Relaxed structures from a DFT study of interstitial C at the asymmetric 35.4° grain boundary (1 -4 1)/(-11 -4 5) (Σ27) in fcc Ir

They can include metastable forms and reference structures, such as a clean host or a free molecule. Learned potentials proposed many of the starting structures, and made any amorphous part.

The boundary with its guests taken out again (Ir198), relaxed in r2SCAN:
198
Lattice="8.1564 0 -0.0008 2.7188 11.5349 -0.0041 0.2493 -1.5945 30.7455" pbc="T T T"
Ir 10.217 9.296 0.241
Ir 4.765 9.304 0.278
Ir 7.473 9.308 0.269
Ir 6.119 4.792 0.629
Ir 8.824 4.806 0.645
Ir 3.416 4.807 0.671
Ir 2.027 0.311 1.11
Ir 4.75 0.328 1.132
Ir 7.479 0.318 1.14
Ir 3.403 7.389 1.627
Ir 6.111 7.37 1.637
Ir 8.822 7.384 1.591
Ir 2.038 2.87 1.999
Ir 4.76 2.866 1.986
Ir 7.445 2.858 1.981
Ir 3.432 9.938 2.548
Ir 8.885 9.901 2.493
Ir 6.092 9.908 2.555
Ir 2.021 5.427 2.898
Ir 4.778 5.457 2.94
Ir 7.46 5.462 2.916
Ir 0.693 0.962 3.442
Ir 3.338 0.955 3.398
Ir 6.137 0.978 3.386
Ir 2.032 7.986 3.889
Ir 7.479 8.03 3.899
Ir 4.771 8.057 4.045
Ir 3.422 3.517 4.205
Ir 8.743 3.508 4.172
Ir 6.105 3.527 4.273
Ir 7.514 10.62 4.596
Ir 10.229 10.593 4.725
Ir 4.746 10.663 4.911
Ir 3.411 6.091 5.072
Ir 8.827 6.059 5.151
Ir 6.149 6.101 5.284
Ir 4.727 1.653 5.522
Ir 7.471 1.61 5.648
Ir 1.915 3.794 6.231
Ir 3.044 8.417 6.301
Ir 7.49 4.136 6.482
Ir 4.881 4.086 6.623
Ir 8.842 9.682 6.642
Ir 1.726 1.231 6.841
Ir 6.592 11.151 6.862
Ir 3.025 5.734 7.517
Ir 8.956 7.217 7.453
Ir 6.646 8.616 7.639
Ir 4.41 10.156 7.699
Ir 7.592 0.162 7.845
Ir 5.31 1.665 8.036
Ir 6.586 6.021 8.133
Ir 3.058 3.121 8.337
Ir 8.957 4.691 8.482
Ir 4.429 7.622 8.643
Ir 10.341 9.136 8.77
Ir 8.065 10.625 8.959
Ir 3.058 0.61 9.146
Ir 0.788 2.05 9.248
Ir 6.707 3.571 9.327
Ir 4.457 5.082 9.571
Ir 2.123 6.611 9.76
Ir 8.022 8.043 9.864
Ir 5.787 9.544 10.013
Ir 0.803 -0.492 10.13
Ir 6.691 1.019 10.255
Ir 4.463 2.511 10.499
Ir 2.17 4.006 10.661
Ir 8.031 5.514 10.805
Ir 5.8 6.983 10.906
Ir 3.518 8.492 11.074
Ir 9.403 9.981 11.213
Ir 4.435 -0.056 11.373
Ir 2.15 1.441 11.538
Ir 8.035 2.934 11.637
Ir 5.794 4.438 11.814
Ir 3.52 5.934 11.972
Ir 9.396 7.44 12.146
Ir 7.138 8.921 12.282
Ir 4.888 10.412 12.406
Ir 8.05 0.358 12.558
Ir 5.806 1.863 12.73
Ir 3.532 3.358 12.887
Ir 9.404 4.858 13.029
Ir 7.145 6.359 13.198
Ir 4.883 7.847 13.327
Ir 2.621 9.344 13.473
Ir 5.794 -0.695 13.646
Ir 3.514 0.802 13.779
Ir 1.237 2.296 13.926
Ir 7.151 3.793 14.101
Ir 4.884 5.279 14.23
Ir 2.613 6.782 14.386
Ir 8.503 8.282 14.556
Ir 6.237 9.775 14.698
Ir 1.248 -0.267 14.836
Ir 7.147 1.232 15.005
Ir 4.885 2.717 15.142
Ir 2.609 4.212 15.281
Ir 8.512 5.718 15.464
Ir 6.237 7.213 15.603
Ir 3.974 8.698 15.74
Ir 9.873 10.198 15.909
Ir 4.884 0.155 16.047
Ir 2.618 1.648 16.189
Ir 8.509 3.148 16.359
Ir 6.237 4.651 16.515
Ir 3.97 6.137 16.644
Ir 9.884 7.635 16.819
Ir 7.607 9.128 16.966
Ir 5.327 10.625 17.099
Ir 8.501 0.586 17.272
Ir 6.238 2.083 17.418
Ir 3.977 3.571 17.547
Ir 1.717 5.072 17.716
Ir 7.59 6.573 17.858
Ir 5.315 8.067 18.015
Ir 3.071 9.572 18.187
Ir 6.233 -0.482 18.339
Ir 3.983 1.009 18.463
Ir 1.726 2.49 18.599
Ir 7.601 3.996 18.773
Ir 5.328 5.493 18.931
Ir 3.086 6.996 19.108
Ir 8.971 8.49 19.207
Ir 6.687 9.987 19.372
Ir 1.719 -0.051 19.532
Ir 7.603 1.438 19.671
Ir 5.322 2.947 19.839
Ir 3.09 4.416 19.94
Ir 8.951 5.924 20.084
Ir 6.658 7.419 20.246
Ir 4.43 8.912 20.49
Ir 10.318 10.422 20.615
Ir 5.335 0.386 20.732
Ir 3.099 1.887 20.881
Ir 8.999 3.319 20.985
Ir 6.664 4.848 21.174
Ir 4.415 6.359 21.418
Ir 10.333 7.88 21.497
Ir 8.063 9.32 21.599
Ir 3.056 -0.695 21.786
Ir 0.781 0.794 21.975
Ir 6.693 2.308 22.102
Ir 2.165 5.24 22.263
Ir 8.063 6.809 22.408
Ir 4.535 3.909 22.612
Ir 5.811 8.266 22.709
Ir 3.529 9.768 22.9
Ir 6.711 -0.226 23.046
Ir 4.475 1.315 23.106
Ir 8.096 4.197 23.228
Ir 2.165 2.713 23.292
Ir 4.53 -1.221 23.883
Ir 9.395 8.7 23.904
Ir 2.279 0.249 24.103
Ir 6.24 5.844 24.122
Ir 3.631 5.795 24.263
Ir 8.078 1.514 24.444
Ir 9.206 6.136 24.514
Ir 3.65 8.32 25.097
Ir 6.394 8.277 25.223
Ir 4.973 3.829 25.461
Ir 2.295 3.871 25.594
Ir 7.71 3.839 25.673
Ir 6.375 -0.733 25.834
Ir 0.893 -0.663 26.02
Ir 3.608 -0.69 26.149
Ir 5.017 6.403 26.472
Ir 7.699 6.413 26.54
Ir 2.378 6.423 26.573
Ir 6.35 1.873 26.7
Ir 3.642 1.9 26.846
Ir 9.09 1.944 26.856
Ir 7.783 8.975 27.347
Ir 10.429 8.968 27.303
Ir 4.984 8.952 27.359
Ir 3.662 4.468 27.829
Ir 6.344 4.474 27.805
Ir 9.1 4.503 27.847
Ir 5.029 0.022 28.19
Ir 7.69 -0.008 28.197
Ir 2.236 0.029 28.252
Ir 9.083 7.061 28.746
Ir 3.676 7.072 28.764
Ir 6.361 7.064 28.759
Ir 7.718 2.542 29.118
Ir 5.01 2.56 29.108
Ir 2.299 2.547 29.154
Ir 3.642 9.612 29.605
Ir 6.371 9.602 29.613
Ir 9.094 9.619 29.635
Ir 2.297 5.125 30.1
Ir 5.002 5.138 30.116
Ir 7.706 5.124 30.074
Ir 0.904 0.634 30.504
Ir 3.648 0.622 30.476
Ir 6.357 0.627 30.467
